Simulation summary

TiIrRhIn (space group I-4m2) | DFT (LDA) | electronic density of states near the Fermi level (within about 0.2 eV) 0.301 states/eV per atom | avg. Fermi velocity vF 6.398 10⁵ m/s
Ni5SiAs (space group P4/mmm) | optB86b-vdW | electronic density of states near the Fermi level (within about 0.2 eV) 0.571 states/eV per atom
Nb2GaC MAX phase, +1.6% (10-10) biaxial strain | DFT-PBEsol | electronic density of states near the Fermi level (within about 0.2 eV) 0.441 states/eV per atom | ΔE vs. the undeformed cell 8.111 meV atom⁻¹ | mean biaxial stress (tension positive) 5.558 GPa
Ta2WVP4 (space group P-6m2) | DFT-PBEsol | electronic density of states near the Fermi level (within about 0.2 eV) 0.355 states/eV per atom | Hill shear modulus 138.1 GPa | polycrystalline Young's modulus (Hill) 341.9 GPa | C11 323.4 GPa | C12 112.5 GPa | C13 173.2 GPa
HfS (space group P6_3/mmc) | vdW-DF-cx | electronic density of states near the Fermi level (within about 0.2 eV) 0.289 states/eV per atom | avg. Fermi velocity vF 5.109 10⁵ m/s
AgCu2GaS4 (space group I-42m) | HSE12s | electronic density of states near the Fermi level (within about 0.2 eV) 0.591 states/eV per atom
MgScIrRh (space group F-43m) | DFT (LDA) | electronic density of states near the Fermi level (within about 0.2 eV) 0.415 states/eV per atom | avg. Fermi velocity vF 7.549 10⁵ m/s
Ta4GaInC2 (space group P-6m2) | DFT-r2SCAN | electronic density of states near the Fermi level (within about 0.2 eV) 0.381 states/eV per atom
B2 CoSi, -0.75% (001) biaxial strain | r2SCAN+SOC (remark: doubtful: the average over energy may be far from the value at the Fermi level itself, and can even change the other way) | electronic density of states near the Fermi level (within about 0.2 eV) 0.527 states/eV per atom
YRhAuAg (space group Pmmm) | DFT-PBEsol | electronic density of states near the Fermi level (within about 0.2 eV) 0.111 states/eV per atom | Hill shear modulus 55.16 GPa | polycrystalline Young's modulus (Hill) 146.0 GPa | direction-averaged Drude plasma frequency 3.253 eV | product of resistivity and electron mean free path, averaged over directions 39.19 10⁻¹⁶ Ω m² | Poisson's ratio (Hill) 0.323
gamma′-TaCo3, -0.75% (001) biaxial strain | DFT-PBEsol | electronic density of states near the Fermi level (within about 0.2 eV) 0.962 states/eV per atom | avg. Fermi velocity vF 2.586 10⁵ m/s | ΔE vs. the undeformed cell 1.723 meV atom⁻¹ | mean biaxial stress (tension positive) -3.247 GPa
Rh5Pt (space group P4/mmm) | HSEsol | electronic density of states near the Fermi level (within about 0.2 eV) 0.910 states/eV per atom
NbIrZn (space group Cmcm) | DFT-PBEsol | electronic density of states near the Fermi level (within about 0.2 eV) 0.496 states/eV per atom | Hill shear modulus 75.03 GPa | polycrystalline Young's modulus (Hill) 202.0 GPa | direction-averaged Drude plasma frequency 4.563 eV | product of resistivity and electron mean free path, averaged over directions 12.28 10⁻¹⁶ Ω m² | Poisson's ratio (Hill) 0.346
Ru2PtAl3 (space group Cmmm), at 1.5 GPa | MS-B86bl | electronic density of states near the Fermi level (within about 0.2 eV) 0.239 states/eV per atom
TaSi (space group Pnma), -0.5% uniaxial strain along [001] | DFT-r2SCAN | electronic density of states near the Fermi level (within about 0.2 eV) 0.467 states/eV per atom | ΔE vs. the undeformed cell 0.424 meV atom⁻¹ | σ (uniaxial, tension positive) -1.810 GPa
CaCu2GaGe (space group I4mm) | DFT-HSE06 | electronic density of states near the Fermi level (within about 0.2 eV) 0.312 states/eV per atom